Q: What does r2SCAN+rVV10 give for the reaction O-H* + MoO2Cl2 → O-MoO2Cl* + HCl at a full inhibitor layer of (dimethylamino)dimethyl(3,3,3-trifluoropropyl)silane (bound by SiMe2(C2H4CF3)(NMe2) + H* → SiC5H10F3* + C2H7N; 2.1 per nm²), less one molecule per cell, on amorphous SiO2 with 4.1 OH/nm² (1.45 nm² cell) (remark: one patch of a glass that a learned potential made; the slab has a lower form)?
A: The QTAIM charge of the reacting Mo atom at the transition state is 2.58 e and the QTAIM charge of the reacting Cl atom at the transition state is -0.59 e.

Task: estimate the r2SCAN+rVV10 result for the reaction Ru(EtCp)2 → C14H17Ru* + H* (by C-H scission; Ru(EtCp)2 = bis(ethylcyclopentadienyl)ruthenium) at a full inhibitor layer of pyridine (bound by pyridine → C5H4N* + H*; 2.0 per nm²), less one molecule per cell, on OH-terminated a-MoO3 (4.1 OH/nm²) as a model for molybdenum native oxide (1.46 nm² cell) (remark: an unconfirmed saddle; its electronic state is in doubt; one patch of a glass that a learned potential made).
Answer: QTAIM charge of the reacting Mo atom at the transition state 2.47 e, QTAIM charge of the reacting O atom at the transition state -1.17 e, QTAIM charge of the reacting C atom at the transition state -0.50 e and QTAIM charge of the reacting H atom at the transition state 0.46 e

Task: estimate the r2SCAN+rVV10 result for the reaction CoCp2 → C10H9Co* + H* (by C-H scission; CoCp2 = bis(cyclopentadienyl)cobalt) on clean molybdenum (110) surface (1.12 nm² cell) (remark: crowded by its periodic images).
Answer: QTAIM charge of the reacting Mo atom at the transition state 0.31 e, QTAIM charge of the reacting C atom at the transition state -0.40 e and QTAIM charge of the reacting H atom at the transition state -0.17 e

Q: What does r2SCAN+rVV10 give for the reaction MoO2Br2 → MoO2Br* + Br* at a full inhibitor layer of (dimethylamino)trimethylsilane (bound by SiMe3(NMe2) → SiC5H14N* + ½ H2; 2.0 per nm²), less one molecule per cell, on clean tungsten (110) surface (1.48 nm² cell)?
A: The QTAIM charge of the reacting Mo atom at the transition state is 1.07 e and the QTAIM charge of the reacting Br atom at the transition state is -0.55 e.

Task: estimate the r2SCAN+rVV10 result for the reaction Mo(NMe2)3* + H2 → MoH(NMe2)2* + HNMe2 on amorphous TiO2 (4.1 OH per nm²) with Mo(NMe2)4 chemisorbed at a surface O-H site as O-Mo(NMe2)3* after loss of one dimethylamine molecule (1.46 nm² cell) (remark: one patch of a glass that a learned potential made; the precursor's own reaction is doubtful).
Answer: QTAIM charge of the reacting Mo atom at the transition state 2.00 e and QTAIM charge of the reacting N atom at the transition state -1.14 e

Q: What does r2SCAN+rVV10 give for the reaction MoCl5 → MoCl4* + Cl* at a full inhibitor layer of (dimethylamino)trimethylsilane (bound by SiMe3(NMe2) → SiC5H14N* + ½ H2; 1.9 per nm²) on bare Cu(110) (1.08 nm² cell) (remark: an unconfirmed saddle; the inhibitors move aside, over an unknown barrier)?
A: The QTAIM charge of the reacting Mo atom at the transition state is 1.31 e and the QTAIM charge of the reacting Cl atom at the transition state is -0.57 e.